DFT results

We ran TASK on r2SCAN geometries on heavily doped Ge (Fd-3m) with Tl substituting for 0.781% of the host atoms (3.4×10²⁰ cm⁻³) (periodic array of neutral dopants, at the undoped r2SCAN lattice, no spin-orbit coupling, conduction band edge taken at L) (remark: not checked against measurements; the band edge that is followed isn't the host's outermost in this method) and found that its theoretical band gap of the undoped host is 0.785 eV.
We ran r2SCAN meta-GGA on Os replacing Si (Os_Si) in 4H-silicon carbide in P6_3mc (on the quasi-cubic site of Si, net spin 2 μB at charge +2 and 1 μB at charge +1) and found that its mass-weighted displacement ΔQ between the charge states (+2/+1) is 0.50 amu^½ Å and its largest displacement of an atom between the charge states (+2/+1) is 0.03 Å.
When an In atom (with a share of the trapped electrons; neighbours O at 2.11, 2.20, 2.28 and 2.28 Å; nearest metal In at 2.91 Å; 2.24 Å from the defect) at an O vacancy (charge 0; the missing O was bonded to 4 In; nearest metals In at 1.9 Å, In at 2.2 Å, In at 2.6 Å, In at 2.7 Å and Zn at 3.2 Å) in a-InGaZnO (In:Ga:Zn = 2:1:1) is calculated with HSE06 ΔSCF on r2SCAN geometries (remark: not checked against measurements; a learned potential made the glass), the core-level In 3d binding-energy shift (relative to its element's mean in the defect-free film) is -0.68 eV.
When La2Cu2In in P4/mbm (r2SCAN structure) is calculated with r2SCAN + spin-orbit coupling, the product ρλ of resistivity and mean free path (constant mean free path, along a) is 22.1 ×10⁻¹⁶ Ω m², the product ρλ of resistivity and mean free path (constant mean free path, along c) is 13.8 ×10⁻¹⁶ Ω m² and the product ρλ of resistivity and mean free path (constant mean free path, from the conductivity's mean over directions) is 18.4 ×10⁻¹⁶ Ω m².
When Nb in Im-3m is calculated with r2SCAN meta-GGA (remark: not checked against measurements), the bulk ballistic conductance per area at 300 K (along [001]) is 1.91 ×10¹⁵ S/m².
We ran HSE06-D3(BJ)//r2SCAN+rVV10 on Mo(CO)6 adsorbed on a full inhibitor layer of HCOOH (bound by HCOOH + OH* → CHO2* + H2O; 4.1 per nm²), less one molecule per cell, on amorphous SiO2 with 4.1 OH per nm² (1.45 nm² cell) (remark: not checked against measurements; one patch of a glass that a learned potential made; the slab has a lower form) and found that its molecular adsorption energy (negative if bound) is -0.79 eV.
We ran r2SCAN meta-GGA on the H interstitial (H_i) in zincblende boron arsenide (neutral, 1 unpaired electron) (remark: rough, as an atom is too loosely held to be harmonic) and found that its on-site force constant of H (softest direction) is 1.5 eV/Å², its on-site force constant of H (intermediate direction) is 1.5 eV/Å² and its on-site force constant of H (stiffest direction) is 19.3 eV/Å².
When an N vacancy with added O near the interface of SiO2 on the polar faces of GaN (1.3 Å into the GaN from interface 1, the Ga face, (0001), of GaN against SiO2) is calculated with HSE06 hybrid DFT (remark: one site in one model; the defect moves or rebonds away from this site; includes a wider rearrangement of the stack; not checked against measurements), the binding energy (positive if bound) relative to a free O atom (charge 0 before and after) is 6.94 eV, the binding energy (positive if bound) relative to a free O atom (charge -1 before and after) is 6.95 eV and the binding energy (positive if bound) relative to a free O atom (Fermi level at the CBM of GaN) is 6.95 eV.